Simulation summary

According to r2SCAN+rVV10//rev-vdW-DF2, breakdown of Si3H8 already adsorbed on Si/Ti-terminated Ti5Si3(0001) into SiH3SiH2* and SiH3* (remark: not checked against measurements; run without spin, with rev-vdW-DF2's change with spin added; the program warned about an electronic state) has a ΔE_rxn (species adsorbed separately) of -2.23 eV. At the optB88-vdW//rev-vdW-DF2 level, CH2CCHC(CH2)O(ads) → CH2C(O)CHCCH(ads) + H(ads) on RuAl(110) with mixed Al/Ru termination (remark: not checked against measurements) shows a ΔE_rxn (species adsorbed separately) of -0.28 eV. According to r2SCAN+rVV10, the etch step (*O)SiF3 + HF(g) → *OH + SiF4(g) (HF breaking the last Si-O back bond, with a neighbouring group of the surface as the proton's relay; once the site has reacted with 2 HF) on α-quartz SiO2(10-10) surface with 7.6 vicinal Si-OH groups per nm² (cell area 1.31 nm²) (remark: not checked against measurements; other bonds change too) has a ΔE_rxn with reactants and products at infinite separation of 0.03 eV and an energy change on forming the adsorbed products from the separated reactants of -0.37 eV. At the RPBE//rev-vdW-DF2 level, the loss of one O atom from adsorbed N2O to the Rh(111) surface, leaving N2* and O*, at a chlorine precoverage of 6.0 atoms per nm² (supercell area of 1.01 nm²) (remark: not checked against measurements) shows a ΔE_rxn (species adsorbed separately) of -1.72 eV. According to HSE06-D3(BJ)//r2SCAN+rVV10, the reaction O-H* + O-AlCl2* → (O)2AlCl* + HCl (later ligand exchange; following O-H* + AlCl3 → O-AlCl2* + HCl; the grafted Al is bonded to one O and one OH of the surface) on hydroxyl-covered (0001) face of hexagonal La2O3 with an areal density of 10.0 OH nm⁻² (1.20 nm² supercell) (remark: not checked against measurements; the initial surface has a lower form) has a reaction energy to the separated products of 1.59 eV. At the RPBE//rev-vdW-DF2 level, the HCHO* → CH2* + O* step on ruthenium(0001) carrying 1.9 preadsorbed 1,3-cyclohexadiene (chd) molecules per nm² (1.59 nm² cell, chd: 1,3-cyclohexadiene) (remark: not checked against measurements) shows a ΔE_rxn (species adsorbed separately) of -0.92 eV. According to rev-vdW-DF2, AlHI2* → AlHI* + I*, Al/Cu-terminated η2-CuAl(001), axes b < c < a (remark: this method puts whole depositions too far uphill) has a ΔE_rxn (species adsorbed separately) of -0.15 eV. According to RPBE//rev-vdW-DF2, the reaction HI* → H* + I* on Al-terminated Al3Ta(110) precovered with 6.5 I per nm² (1.4 nm² cell) (remark: not checked against measurements; the surface itself rearranges; the layer rearranges into a lower form than its reference; the layer rearranges into a higher form than its reference, and a lower one may exist; an adsorbed state may be short-lived; the layer has a lower arrangement that the search missed; the products may have a lower form, or attract) has a ΔE_rxn (species adsorbed separately) of 0.38 eV. At the RPBE//rev-vdW-DF2 level, the fragmentation of surface-bound Al(N(CH3)2)Cl2 into AlCl2 and N(CH3)2 adsorbates on the aluminum-terminated (10-11) facet of Ni2Al3 (remark: this method puts whole depositions too far uphill) shows a ΔE_rxn (species adsorbed separately) of 0.13 eV. According to r2SCAN+rVV10//rev-vdW-DF2, AlCl2I(ads) → AlClI(ads) + Cl(ads) on Al-terminated NiAl(100) (remark: this method puts whole depositions too far uphill) has a ΔE_rxn (species adsorbed separately) of -0.02 eV. At the r2SCAN on r2SCAN+rVV10 geometries level, the reaction Si-O + HBr → Si-Br + H-O of one molecule with one Si-O bond in amorphous Hf2Si2O5N2 (at one 1.6 Å bond picked for a low transition state and for a low product, with the attacked Si bonded to 3 O and 1 N, and the leaving O to 1 Si and 1 Hf at an angle of 137° to the bond) (remark: the same calculation in r2SCAN+rVV10 missed its lab check on reaction energies; a learned potential made the glass; other bonds change too; the search is unsure in glasses with a metal; the attacked bond doesn't fully break) shows a ΔE_r with respect to the isolated gas molecule and the empty glass host (exothermic if < 0) of 0.44 eV. At the r2SCAN+rVV10 level, the reaction Ge-Ge + H2O → Ge-OH + H-Ge of one molecule with one Ge-Ge bond in amorphous GeSe network (selected typical bond: 2.47 Å, target Ge coordination: 2 Se and 2 Ge, leaving Ge coordination: 2 Se and 2 Ge, angles to the bond at the leaving atom: 91°, 102°, 151°) (remark: this method missed its lab check on reaction energies; a learned potential made the glass) shows a ΔE_r with respect to the isolated gas molecule and the empty glass host (exothermic if < 0) of 1.25 eV. According to rev-vdW-DF2, the reaction Ti(CH3)Cl3* + SiH3* → Ti(CH3)Cl2* + SiH3Cl* on Si/Ti-terminated C54-TiSi2(131) (axes a < b < c) (remark: this method puts whole depositions too far uphill) has a ΔE_rxn (species adsorbed separately) of 0.24 eV. At the HSE06-D3(BJ)//r2SCAN+rVV10 level, the etch step (*Ge)(*GeF)(*Si)SiF + F(g) → (*Ge)(*GeF)SiF2 + *Si• (F• breaking the Si-Si back bond) on F-terminated Si0.5Ge0.5(100)-(2×1) surface with one F per dimer atom (initial Si site coordination: 1 F at 1.59 Å + 1 Si at 2.36 Å + 2 Ge at 2.39/2.47 Å, A_cell = 1.22 nm²) (remark: not checked against measurements; a structure isn't fully relaxed; its electronic state is in doubt; one random arrangement of the alloy) shows an E(product) − E(separated reactants) of -3.44 eV. According to RPBE//r2SCAN+rVV10, the ligand transfer F* + B(NMe2)3 → NMe2* + BF(NMe2)2, which hands NMe2 to a top Li atom (originally bonded to 5 F) on (100) surface of LiF (1.18 nm² supercell) (remark: not checked against measurements; a surface atom is also pulled from its site; the product has a lower form) has a ΔE (separated reactants → separated products) of 2.75 eV and a product desorption energy of -0.31 eV. According to ωB97M-V//r2SCAN+rVV10, the ligand transfer F* + AlCl(CH3)2 → Cl* + AlF(CH3)2, which hands Cl to a top Ni atom (originally bonded to 5 F) on (110) surface of NiF2 (1.20 nm² supercell) (remark: not checked against measurements; the ligand ends on another atom) has a ΔE (separated reactants → separated products) of -0.52 eV.